Simulation summary

formula	space group	system	functional	remark	ΔHf [eV/atom]
Na2Bi2O2SSe	Cmm2	Cmm2 order	SevenNet-0 (machine-learned potential)	-	-0.96
trigonal Hf3NbC2Si2	#156	-	optB86b-vdW	doubtful: it includes the strain energy of another functional's geometry	-0.79
trigonal CsAgGeF6	#149	-	HSE06	-	-2.45
orthorhombic Ba4O2TeSe	#38	-	r2SCAN	-	-2.47
trigonal Zr2MoSiC4	#156	-	PBEsol	-	0.11
Mg3YTe4	Cmmm	-	rMS-RPBEl	-	-0.95
tetragonal HfFe2Pd9	#123	-	HSE06	doubtful: it includes the strain energy of another functional's geometry	-0.58
monoclinic Ti2NbAl9	#12	-	LDA	doubtful: it includes the strain energy of another functional's geometry	-0.42
MgSi12	-	2D sheet	LDA	doubtful: it includes the strain energy of another functional's geometry	0.68
orthorhombic Pb3MgHg2Te6	#65	-	MACE-MPA-0 (machine-learned potential)	-	-0.33
Ag2HgGeS2Te2	Ama2	-	PET-OMat-S (machine-learned potential)	-	-0.14
triclinic NbVB2	#2	-	PBEsol	-	-0.81
tetragonal CoAl8	#139	-	HSE06	doubtful: it includes the strain energy of another functional's geometry	0.00
hexagonal Cu6CoNi	#187	-	PBEsol	-	0.05
trigonal SrSiVBiO8	#143	-	PBEsol	-	-2.05
monoclinic Be2Ge2P3Sb	#5	-	LDA	-	-0.17